First-principles data

rev-vdW-DF2 predicts that substitutional Si at the Ta site 4.0 Å below the Al-terminated Al3Ta(110) surface (relaxed Si position: off-site) has a vertical position of Si above the clean surface's outermost atoms of -2.64 angstrom, a Si displacement from the ideal lattice site of 1.33 angstrom, a distance between Si and the closest Al atom of 2.53 angstrom, a distance between Si and the closest Ta atom of 2.96 angstrom, a Si Bader charge of -1.55 e and a max. host atom displacement of 0.94 angstrom.
r2SCAN+rVV10 gives the reaction Ga(C2H5)3(g) → Ga(C2H5)2* + C2H5* (dissociative adsorption) at two neighbouring rebonded atoms at a step's foot (bare Si and bare Si) on otherwise H-saturated Si(001)(2×1) containing rebonded SB steps (4.73 nm² surface cell) (remark: this method missed its lab check on barriers; no saddle was found; the barrier from the intact adsorbed state is unknown) an E_act, measured from the start of the reaction coordinate of 0.00 eV.
transition-state theory on rev-vdW-DF2//r2SCAN+rVV10 predicts that the reaction Ru(C5H5)(C5H4)* + H2 → RuH(C5H4)* + CpH on Cu2O(100) with 5.6 bridging OH per nm² (a model of copper's native oxide), carrying the product of RuCp2 → C10H9Ru* + H* (by C-H scission, and then H2O leaves to the gas, taking the surface's OH with it) (A = 1.43 nm², P = 10 Pa) (remark: not checked against measurements; the precursor's own reaction is doubtful) has an Arrhenius activation energy of the surface reaction starting from the adsorbed state at 250 °C of 1.56 eV, a log10 of the first-order rate constant for reaction of the adsorbed species, in s⁻¹, at 250 °C of -4.1, a log10 k_r (reverse reaction, k_r in s⁻¹) at 250 °C of 11.7, a −k_B d ln k_des/d(1/T) of the gaseous product at 250 °C of 1.04 eV, a log10 k in s⁻¹ for the product desorption step at 250 °C of 7.9 and a log10 of the probability of reaction per gas-surface collision at 250 °C of -20.5.
ωB97M-V/C-PCM//B3LYP-D4 predicts that the transformation of Si(OCH3)(OSiH3)3 plus HF into SiF(OCH3)(OSiH3)2 plus SiH3(OH) under aqueous conditions (solutes in molecular (undissociated) form, 1 M in pure water, implicit solvation only) (remark: checked against only a few measurements) has a ΔG_rxn at 25 °C of -25.3 kJ/mol.
r2SCAN+rVV10 on rescaled rev-vdW-DF2 geometries gives substitutional Ga at the Pt site 4.0 Å below the Si-terminated PtSi(011) surface (b < a < c setting) (remark: the same calculation in rev-vdW-DF2 missed its lab check on pure metals) a ΔE_sub (Ga from GaH3(g) − 3/2 H2(g), Pt to Pt(s)) of 1.22 eV.
DD-r2SCAN gives the W–F complex (W(In)–F(i)) in indium gallium zinc oxide (InGaZnO4) (space group No. 10) (cation-ordered supercell, global-minimum configuration found per charge state) (remark: not checked against measurements) a charge-state +2 relaxation volume, Fermi level pinned to the valence band edge of 10.4 Å^3, a relaxation volume for q = +2, E_F at the CBM of 17.7 Å^3, a formation energy shift per percent of tensile biaxial (001) strain, q = +2, at E_F = E_V of 72 meV/% and a formation energy strain slope, uniaxial tension ∥ [100], q = +2, E_F − E_VBM = 0 of 57 meV/%.
scalar-relativistic ωB97M-V predicts that an isolated system of one neutral tungsten atom and one neutral bismuth atom (lowest electronic state found, relative to the separated-atom limit) (remark: not checked against measurements) has an interatomic potential at 1 Å of 359.8 eV and an interatomic potential at 1.1 Å of 232.1 eV.
B2GP-PLYP-D3(BJ)//ωB97X-D3(BJ) predicts that the gas-phase dissociation i-C4H10 → iBu + H (parent molecule: isobutane) (remark: not checked against measurements) has a D_0 of 4.22 eV.
PBE0-D3(BJ)//ωB97X-D3(BJ) predicts that the dissociation of AlCl3(PH3) into AlCl2(PH3) and Cl in the gas phase (remark: not checked against measurements) has a D_0 of 5.06 eV.
r2SCAN+rVV10 gives Bi(OtBu)3 adsorbed on hydroxylated α-Al2O3(0001), with 15.3 bridging OH per nm² (adsorbed without dissociation, 0.73/nm²) an E_def,surf of 0.37 eV, a ΔE_def of the adsorbate of 0.28 eV, an interaction energy (E_int) of the distorted fragments, adsorbate and surface of -2.36 eV and a dispersion component of the adsorption energy from the nonlocal correlation functional of -0.85 eV.
harmonic transition-state theory on RPBE//rev-vdW-DF2 gives the reaction SiCl3CH3* → SiCl2CH3* + Cl* on Si-terminated IrSi(011) (axes b < a < c) (remark: further bonds break past the saddle; the reactant is unbound in this method, so this means little) a log10 k_f(200 °C) in s⁻¹ of -0.4, a log10 k_f(300 °C) in s⁻¹ of 1.7 and a log10 k_f(400 °C) in s⁻¹ of 3.2.
DFT-PBEsol predicts that wurtzite GaN with Be on 4.17% of the cation sites and O on 4.17% of the anion sites (stress-free, single Ga46Be2N46O2 special quasirandom structure, lowest-barrier path found without constraints for polarization reversal in 48 formula units) (remark: not checked against measurements) has a ferroelectric switching barrier of 108.2 meV per formula unit.
rev-vdW-DF2 gives N loss from adsorbed NH2N to give NH2* and N* on β-Mo2N(001) with Mo/N termination (remark: this method missed its lab check) an intrinsic activation energy of the surface step, from the adsorbed reactant of 0.22 eV.
DFT-r2SCAN predicts that wz-GaN:Mg,Hf with 8.33% Mg and 8.33% Hf as percentages of all cation sites ((0001) film, equibiaxial strain +2%, one SQS realization, cell contents Ga40Mg4Hf4N48) (remark: not checked against measurements) has a static dielectric constant perpendicular to c at fixed strain of 10.56 and a static dielectric constant along c at fixed strain of 12.59.
CCSD(T)//PBE0-D3(BJ) gives the gas-phase reaction VO(OiPr)3 → VO(OH)(OiPr)2 + propene (remark: not checked against measurements) a single-step barrier height in enthalpy at 298 K of 244.0 kJ/mol.
PBE0-D3(BJ) gives the gas-phase reaction Cr(CO)5(NH3) → Cr(CO)5 + NH3 (remark: this method missed its lab check) a bond-breaking enthalpy at 298 K of 120.7 kJ/mol and an entropy of reaction, ΔS_rxn (T = 298 K, P = 1 bar) of 146 J/(mol K).
HSE06 on r2SCAN geometries gives diffusion of interstitial Cu in Ti2AlN (space group No. 194) (remark: not checked against measurements; a hybrid on so coarse a k-mesh is unreliable in a metal) a migration energy in the (001) plane of 0.58 eV.
r2SCAN + Boltzmann transport with a constant mean free path gives Ca3Ir4Si4 (space group No. 217) (r2SCAN-optimized geometry) (remark: this method missed its lab check; the bands' parts of the mean Hall coefficient nearly cancel, so unequal scattering could change even its sign) an apparent Hall density at T = 295 K based on the magnitude of the average R_H of 4.92 ×10²² cm⁻³ and a Hall-effect mobility at 295 K per nm of carrier mean free path of 0.380 cm2/V·s.
HSE06 on r2SCAN geometries gives the (1,2) stacking fault on (0001) in carborundum (SiC) (space group No. 186) (polytype 4H, Zhdanov numbers along the outward normal of the Si face, one fault per 48 Å) (remark: a shift away from the gap comes only from the repetition) a computed bandgap narrowing of -0.022 eV, a valence band maximum relative to that of the perfect crystal of 0.009 eV and a conduction band offset relative to the perfect crystal (positive upward) of 0.031 eV.
HSE06 on r2SCAN+rVV10 geometries predicts that antipolar orthorhombic (Pbca) HfO2 with V on 12.5% of the cation sites and charge-compensating vacancies on 3.12% of the cation sites (stress-free, Hf27V4O64 SQS supercell, one configuration) (remark: not checked against measurements) has an energy above the polar orthorhombic phase (Pca2_1) of 55.1 meV per formula unit.
rev-vdW-DF2 gives CH3C adlayer on the Ru/Si-terminated RuSi(110) surface (CsCl structure) (surface cell area 0.97 nm²) (remark: not checked against measurements; a forced packing, past saturation) an average formation energy per adsorbate at a coverage of 11.3 nm⁻², relative to gas-phase CH4 and H2 of 2.72 eV and an average formation energy per adsorbate at a coverage of 12.3 nm⁻², relative to gas-phase CH4 and H2 of 3.01 eV.
rev-vdW-DF2 on r2SCAN+rVV10 geometries gives Sb/h-BN (one Sb atom, pristine unsupported monolayer) (remark: the same calculation in r2SCAN+rVV10 missed its lab check) an adsorption energy at the most stable site, relative to the isolated atom (positive = bound) of 0.17 eV and a transition-state energy for penetration relative to the free atom of 9.13 eV.
r2SCAN+rVV10 predicts that an individual Cu ad-atom on Cu(111) whose topmost layer has one in four atoms replaced by Ni (remark: the added element's arrangement is assumed) has an adatom–Cu bond length (shortest) at the lowest-barrier diffusion transition state of 2.29 angstrom, a height above the topmost atom of the clean surface at the saddle point of the lowest-barrier hop of 1.78 angstrom, a QTAIM (Bader) charge at the saddle point of the lowest-barrier hop of 0.07 e and a magnitude of the adatom's Hirshfeld magnetic moment (spin only) at the easiest hop's transition state of 0.00 μB.
r2SCAN ΔSCF on r2SCAN+rVV10 geometries gives a C atom (in C2H6ClSi; bonded to 3 H and Si; one of 2 alike) of the adsorbed product of the step O-H* + SiMe3Cl → O-SiMe2Cl* + CH4 on α-cristobalite SiO2(101) surface with 4.9 single silanol groups per nm² (coverage = 0.61/nm2) (remark: not checked against measurements; the product may have lower forms) a ΔBE(C 1s) vs. C bonded to 3 H and 1 Si in Me3SiCl(g) of -0.12 eV, an initial-state part of the C 1s shift (relative to C bonded to 3 H and Si in gaseous SiMe3Cl) of 0.51 eV and a final-state (screening) part of the C 1s shift (relative to C bonded to 3 H and Si in gaseous SiMe3Cl) of -0.63 eV.
HISS predicts that one added water molecule (whole or as two hydroxyls) in amorphous In-Zn oxide (In:Zn = 1:5) (at a site beside a void where it rests at charge 0 as two hydroxyls, with O bonded to Zn at 1.94 Å, Zn at 2.08 Å, Zn at 2.12 Å, and O bonded to Zn at 1.95 Å, Zn at 1.99 Å, Zn at 2.44 Å) (remark: a learned potential made the glass; not checked against measurements, and a related check on crystals missed; one site in one model; includes a lasting rearrangement of the glass) has a relative energy of the two-OH form (intact molecule taken as zero) of -1.14 eV.
ωB97X-D3(BJ) predicts that gaseous Mo(C4H6)(CO) (name: (butadiene)(carbonyl)molybdenum) has a Mo partial atomic charge (Hirshfeld) of 0.50 e, a Hirshfeld charge on the butadiene ligand of -0.26 e and a q_Hirshfeld(CO) of -0.24 e.
HSE06 on r2SCAN geometries predicts that an O atom (bonded to 2 Ga and 1 Zn; 3.54 Å from the defect) at an O vacancy holding one H (charge +1; as H on metal; the missing O was bonded to 3 Ga; nearest metals Ga at 1.7 Å, Ga at 2.0 Å, Ga at 2.2 Å, Ga at 3.5 Å and Ga at 3.5 Å) in amorphous In-Ga-Zn-O (In:Ga:Zn = 1:3:2) (remark: such values missed their lab check; a learned potential made the glass; the sign means little, as η is near 1) has a ¹⁷O quadrupolar coupling constant C_Q of -4.77 MHz.
r2SCAN+rVV10 predicts that Al,Sc-codoped t-ZrO2 (P42/nmc) with 6.25% Al and 6.25% Sc on the cation sublattice and 3.12% of O sites vacant for charge compensation (stress-free, Zr28Al2Sc2O62 SQS supercell, one configuration) (remark: the tetragonal cell is distorted, and is tetragonal only on average) has an average Bader charge of Al of 2.58 e, an average Bader charge of Zr of 2.69 e, an average Bader charge of Sc of 2.12 e and an average Bader charge of O of -1.37 e.
DFT-HSE06 predicts that Lu-doped monoclinic ZrO2 (P21/c) with Lu on 12.5% of cation sites and charge-compensating vacancies on 3.12% of O sites (stress-free, Zr28Lu4O62 SQS supercell, one configuration) (remark: not checked against measurements) has a smallest of the three pseudocubic lattice parameters of 5.188 angstrom, a middle pseudocubic lattice parameter of 5.219 angstrom and a largest of the three pseudocubic cell lengths of 5.332 angstrom.
harmonic transition-state theory on RPBE//rev-vdW-DF2 gives the reaction Mo(acac)* → Mo(CH3C(O)CC(CH3)O)* + H* on Mo(110) (acac: acetylacetonate) a log10 k_f(200 °C) in s⁻¹ of 8.5, a log10 k_f(300 °C) in s⁻¹ of 9.4, a log10 k_f(400 °C) in s⁻¹ of 10.0 and a common logarithm of the rate constant of the back reaction in s⁻¹ per site, at 300 °C and unit coverages of 4.5.
ωB97M-V//ωB97X-D3(BJ) gives the gas-phase dissociative electron attachment e⁻ + SnEt2Cl → SnEtCl + C2H5⁻ (remark: not checked against measurements) an E_th (thermochemical, 0 K) of 1.49 eV.
RPBE//r2SCAN+rVV10 predicts that the reaction InCH3(g) → InCH3* (adsorption of a growth species) on clean AlN(11-20) surface (1.07 nm² supercell) (remark: not checked against measurements) has an adsorption energy (negative if bound) of -1.20 eV.